Computed values

At the r²SCAN+U (on a learned potential's structures, which DFT didn't relax again where its forces were small, with any size correction from that potential's own relaxations) level, LaNiF6 (P-1, #2) (ion: F, by: vacancy, directions: 3) (remark: here with no correction for the supercell's size) shows a 3D percolation barrier for vacancy-mediated F migration of 0.30 eV. According to r²SCAN (on a learned potential's structures, which DFT didn't relax again where its forces were small, with any size correction from that potential's own relaxations), PrNdF6 (C2, #5) has a 3D percolation barrier for vacancy-mediated F migration of 0.21 eV. According to r²SCAN (on a learned potential's structures, which DFT didn't relax again where its forces were small, with any size correction from that potential's own relaxations), rhombohedral aluminium fluoride has a 3D percolation barrier for vacancy-mediated F migration of 0.59 eV. According to r²SCAN+U (on a learned potential's structures, which DFT didn't relax again where its forces were small, with any size correction from that potential's own relaxations), Ni(BF4)F (P4/n, #85) (ion: F, by: vacancy, directions: 3) has a 3D percolation barrier for vacancy-mediated F migration of 1.12 eV.